Calculated properties

C5A3 (pentacalcium trialuminate) by DFT (r2SCAN) -> shear modulus 50 GPa, tensile modulus 130 GPa
trigonal Sb3AsTe2 in No. 164 by r2SCAN+rVV10 -> ρ 6.40 g/cm^3, energy relative to competing phases 28 meV per atom, cohesive energy 2.79 eV/atom, electronic DOS g(EF) 0.04 per eV per atom
tetragonal AgCu2VTe4(112) surface in No. 111 by r2SCAN+rVV10 (remark: may be polar) -> γ_surf 0.64 J m⁻²
rhombohedral La4Ga6IF in No. 160 by r2SCAN+rVV10 -> mean surface energy of the equilibrium morphology 0.64 J m⁻², dominant facet family's share of the equilibrium crystal shape (ECS) area 58 %, flatness of the minimum-surface-energy crystal shape 3.11, degree of elongation of the equilibrium particle shape 1, equilibrium crystal shape (ECS) sphericity Ψ 0.75, ΔEf (5 nm particle) -1.153 eV/atom
cubic tribasic sodium phosphate (Na3PO4) in No. 218 by DFT (r2SCAN) -> calculated bandgap energy 4.60 eV
cubic thallium tantalum selenide (Tl3TaSe4) in No. 217 by hybrid DFT (HSE06) -> calculated bandgap energy 2.79 eV
hexagonal CsNb14P7S14 in No. 174 by r2SCAN+rVV10 -> formation enthalpy -1.21 eV/atom
rhombohedral Mg2MnGeO6 in No. 146 by r2SCAN+U -> bulk modulus B0 185 GPa
tetragonal ScZrRh2SbTe in No. 115 by r2SCAN+rVV10 -> ρ 7.97 g/cm^3, energy relative to competing phases 8 meV per atom, cohesive energy 5.68 eV/atom
cubic Cs2CaHgF6 in No. 225 by r2SCAN+rVV10 -> bulk modulus B0 61 GPa
monoclinic Rb9Cu9W2S13(100) surface in No. 4 by DFT (r2SCAN) -> γ_surf 0.04 J m⁻²
Li4CaMg2Si2N6 in C2/m, (100) surface by DFT (r2SCAN) -> γ_surf 1.21 J m⁻²